## strontium–iridium neutral-atom pair in isolation, for the lowest-energy unrestricted determinant found
scalar-relativistic r2SCAN results
net number of unpaired spins (1.4 Å apart): 1
net number of unpaired spins (1.5 Å apart): 1
net number of unpaired spins (1.6 Å apart): 1
net number of unpaired spins (1.8 Å apart): 1
net number of unpaired spins (2 Å apart): 1
net number of unpaired spins (2.2 Å apart): 1

## cubic Mo (Im-3m, #229), S solute substituting for Mo at the edge dislocation with Burgers vector 1/2⟨111⟩, Burgers vector b = 1/2⟨111⟩, ξ = ⟨112⟩, glide on (110), linear defect density of 1 per 7.7 Å
DFT-PBEsol results
distance from S to its nearest atom (at the core): 2.33 Å
Löwdin charge of S (at the core): 0.04 e
distance of its best site from the core's centre: 0.3 Å
excess Voronoi volume of its best site in the clean core: -3.3 %

## F⁻-induced Ti–O bond scission in the TiO2 model cluster Ti(OH)3-OTi(OH)3 in water, 3 extra explicit H2O, [etchant] = 1 M, incoming ligand coordinates to the metal first
ωB97M-V/C-PCM//B3LYP-D4 results
remark: this method missed its lab check; the change with temperature is unreliable; the metal has fewer neighbors than in many solids, so may react far more easily than its film; the metal may hold too few waters; ωB97M-V's barriers on metals are below measured ones; forms with a further bridge, which can be much lower, were left out
log10 of the Eyring rate per bond in s⁻¹ (80 °C, 1 mol/L of etchant): 5.9

## In-Ga-Zn oxide (amorphous, 2:1:2 metal atomic ratio), O atom (bonded to 2 Ga and 1 Zn; 3.78 Å from the defect) at interstitial H (charge -1; as H on metal; nearest metals Zn at 1.6 Å, In at 2.1 Å, Zn at 2.5 Å, Ga at 2.5 Å and Zn at 3.2 Å)
DFT-r2SCAN results
remark: not checked against measurements; a learned potential made the glass; usually not the lowest form at this charge; includes a lasting rearrangement of the glass; without the cell's charged background, about 0.2 eV higher per unit of positive charge; with the core hole its sign may differ
initial-state O 1s binding-energy shift (relative to its element's mean in the defect-free film): 0.18 eV
initial-state O 1s binding-energy shift (relative to the same atom without the defect): -0.25 eV

## single Fe atom on freestanding monolayer 1H-MoS2 with an O_S substitutional defect in the upper face
rev-vdW-DF2 on r2SCAN+rVV10 geometries results
remark: the same calculation in r2SCAN+rVV10 missed its lab check
binding energy (at its deepest site, against the free atom, positive if bound): 2.32 eV
energy relative to the free atom (at the transition state for passing through): 0.43 eV
energy relative to an adatom on the pristine sheet (at its deepest site): -0.03 eV
energy relative to an adatom on the pristine sheet (at the transition state for passing through): 2.71 eV

## clean (001) surface of C54-type TiSi2, bis(acetylacetonato)dioxomolybdenum adsorbed, cell footprint 1.57 nm²
r2SCAN+rVV10 results
remark: includes a rearrangement of the surface; the slab has a lower form
shortest distance from the molecule's O to the surface's Ti: 1.89 Å
shortest distance from the molecule's O to the surface's Si: 1.70 Å
shortest distance from the molecule's C to the surface's Si: 1.98 Å
elongation of the molecule's most stretched Mo-O bond on adsorption: 20 %
net Bader charge of the adsorbed molecule: -3.19 e

## the Al adatom on Al-terminated D019 Al3Y(10-11), ideal cut, lowest-energy termination
PBEsol + transition-state theory with r2SCAN vibrations results
remark: the same calculation in r2SCAN missed its lab check on pure metals' adatoms; this ideal face wouldn't be stable in equilibrium
log10 of the defect's own diffusion coefficient in cm²/s at 300 °C (across [010]): -8.9
log10 of the surface mass-transport diffusivity δD in cm³/s at 100 °C (across [010], stoichiometric crystal): -23.3
log10 of the surface mass-transport diffusivity δD in cm³/s at 300 °C (across [010], stoichiometric crystal): -18.4
log10 of the surface mass-transport diffusivity δD in cm³/s at 400 °C (across [010], stoichiometric crystal): -17.1

## c-Ge (Fd-3m) at a substitutional Ga doping level of 3.4×10²⁰ cm⁻³ (atomic fraction 0.781%), periodically doped with neutral impurities, r2SCAN cell parameters from before doping, excluding SOC, CB edge read at the L point
DFT-r2SCAN results
remark: not checked against measurements
Fermi level below the valence band edge (undoped host with as many holes in jellium): 0.214 eV

## α-quartz SiO2(0001) with 9.7 geminal silanols per nm², after replacing 3.5 OH per nm² by F, simulation cell with a 1.44 nm² cross-section parallel to the surface
HSE06//r2SCAN+rVV10 results
highest occupied level of the slab (relative to vacuum): -9.31 eV
lowest unoccupied level of the slab (relative to vacuum): -1.81 eV

## a-Si3N4 with 4.3 NH2/nm² and 4.3 NH/nm², (2,4-dimethylpentadienyl)(ethylcyclopentadienyl)ruthenium adsorbed on a full inhibitor layer of acetic acid (bound by AcOH + NH2* → C2H3O2* + NH3; 4.3 per nm²), less one molecule per cell,, cell footprint 1.16 nm²
ωB97M-V//r2SCAN+rVV10 results
remark: not checked against measurements; one patch of a glass that a learned potential made; the slab has a lower form
molecular adsorption energy (negative if bound): -1.16 eV

## initially bare bixbyite In2O3(111), after adsorbing 3.4 HF per nm², removal of one surface atom as InF3(g), 1.78 nm² cell
r2SCAN+rVV10 results
remark: not checked against measurements; a rebuilt layer, which a real surface needn't reach; an upper bound
removal energy (at the easiest site found, with any ligands taken from the surface): 5.82 eV

## cubic C (Fd-3m, #227), (111)[11-2] shear at a constant hydrostatic pressure of 4 GPa, other stress components relaxed, stress and strain relative to the hydrostatic state
DFT-r2SCAN results
remark: not checked against measurements
ideal shear strength (first peak of the true stress): 98.7 GPa
engineering shear strain at the peak stress: 31.5 %

## CH3CH(CH3)OH(ad) on a Ru(0001) slab preloaded with 1.9 C5H4Et groups per nm², 1.59 nm² of surface per periodic cell
r2SCAN+rVV10//rev-vdW-DF2 results
remark: the same calculation in rev-vdW-DF2 missed its lab check on clean surfaces; the clean surface's cell may differ in width
change in adsorption energy from the clean surface (positive if weaker): 0.18 eV

## H-covered Si(001)-2×1, neutral Bi atom on Si's site, 2.36 nm² cell
r2SCAN+rVV10 results
remark: its k-points omit Γ, so the gap may be too wide
highest occupied level of the slab (with Bi in the top atomic layer, without that site's H, relative to vacuum): -4.98 eV
lowest unoccupied level of the slab (with Bi in the top atomic layer, without that site's H, relative to vacuum): -3.62 eV

## In-Ga-Zn oxide (amorphous, 5:1:6 metal atomic ratio), In atom (neighbours O at 2.05, 2.08 and 2.10 Å; H at 2.24 Å; nearest metal In at 2.97 Å; 2.11 Å from the defect) at an O vacancy holding one H (charge 0; as H on metal; the missing O was bonded to 2 In and 2 Zn; nearest metals Zn at 1.9 Å, Zn at 2.1 Å, In at 2.1 Å, In at 2.3 Å and In at 3.7 Å)
HSE06 on r2SCAN geometries results
remark: not checked against measurements; a learned potential made the glass; this method's Ga and In couplings were 30 to 70% too small in two measured radicals; the isotropic part lacks core polarization; this form is never the stable one in HSE06
isotropic ¹¹⁵In hyperfine coupling: 1245 MHz
principal ¹¹⁵In hyperfine value (smallest in size): 1178 MHz
principal ¹¹⁵In hyperfine value (middle in size): 1183 MHz
principal ¹¹⁵In hyperfine value (largest in size): 1373 MHz

## amorphous ternary oxide containing indium and gallium in a mole ratio of 1 to 2, O atom (bonded to 3 Ga at 1.79 to 2.00 Å), quenched, defect-free, sample ID 2
DFT-r2SCAN results
remark: such values missed their lab check; a learned potential made the glass
quadrupole coupling C_Q of ¹⁷O: 4.35 MHz
field-gradient asymmetry η: 0.40

## theta-Al2O3 (C2/m, #12), Al-site vacancy (V_Al), charge +2, spin 3/2, on the Al site with 4 O at a mean 1.77 Å, about C1 symmetry, nucleus: O with 3 Al at 1.80 to 1.96 Å, 2.98 Å from the atom with the most spin
DFT-HSE06 results
remark: a lower, rearranged state exists; the state is in doubt; the ground state is unsure
net p spin on the atom (in its PAW sphere): 0.430 electrons

## orthorhombic ordered Hf0.5Zr0.5O2 (Cmmm, #65), Ga incorporated on the Hf sublattice (Ga_Hf)
DD-RSH-CAM results
remark: the carriers may be the host's own; a charge may not be stable; this method missed its lab check
transition level above valence band (-1/-3): 6.04 eV
transition level below conduction band (-1/-3): 0.41 eV

## gas-phase dissociative ionization e⁻ + GeCl(NMe2) → Ge(NMe2) + Cl⁺ + 2 e⁻
CCSD(T)//ωB97X-D3(BJ) results
remark: not checked against measurements
thermochemical threshold energy at 0 K: 17.06 eV

## amorphous Ga-Zn oxide (Ga:Zn = 5:1), O atom (bonded to 2 Ga and 1 Zn; to 3 Ga and 1 Zn without the defect; 2.82 Å from the defect) at interstitial H (charge -1; as a hydroxyl; nearest metals Zn at 2.4 Å, Ga at 2.4 Å, Ga at 2.9 Å, Ga at 3.1 Å and Ga at 3.6 Å)
HSE06 on r2SCAN geometries results
remark: such values missed their lab check; a learned potential made the glass; metals trap two of the electrons, and in HSE06 such forms are almost never as stable as charge +1; includes a lasting rearrangement of the glass
quadrupole coupling C_Q of ¹⁷O: 5.81 MHz

## vacuum-separated HfO2 (110) slab containing 8 cation layers and constructed from the monoclinic structure (space group P21/c), NH3 coverage of 1 per 38 Å² on each side
one-shot HSE06 on r2SCAN+rVV10 orbitals and geometries results
remark: this method missed its lab check; sensitive to the arrangement of H; the k-mesh can miss a band edge
ionisation energy (from the bulk band edge, mean of both faces): 5.59 eV

## B-Nb2O5 (C2/c), P on O's site, on the 4e site with 2 Nb neighbours at a mean 1.93 Å
r2SCAN with HSE06 band edges results
remark: a charge may not be stable; an unsure finite-size correction; the host's gap is unsure; this method missed its lab check
transition level above valence band (+7/+5): 3.11 eV
transition level below conduction band (+7/+5): 0.95 eV

## ZrO2 in the tetragonal P42/nmc phase with 9.38% germanium substitution on the cation sublattice, fully relaxed, single Zr29Ge3O64 SQS
r2SCAN+rVV10 results
effective coordination number of Ge: 4.0
mean bond length of Ge: 1.793 Å
effective coordination number of Zr: 6.5
mean bond length of Zr: 2.145 Å
effective coordination number of O: 2.9
mean bond length of O: 2.086 Å

## formation of MoO2(NH3)* and H* from MoO(NH3)(OH)* on the Mo/N-terminated β-Mo2N(001) slab
harmonic transition-state theory on r2SCAN+rVV10//rev-vdW-DF2 results
remark: the same calculation in rev-vdW-DF2 missed its lab check on barriers
log10 of the forward rate constant in s⁻¹ (200 °C): 5.5
log10 of the forward rate constant in s⁻¹ (300 °C): 6.8
log10 of the forward rate constant in s⁻¹ (400 °C): 7.7
log10 of the backward rate constant in s⁻¹ (300 °C, per site at unit coverages): 0.4